DFT results

When a two-dimensional crystal of ordered Sn0.75Ge0.25C is calculated with PBEsol (remark: doubtful: the cell and its end members may not have kept one structure), the energy of mixing from GeC and SnC as such sheets is 30.27 meV/atom.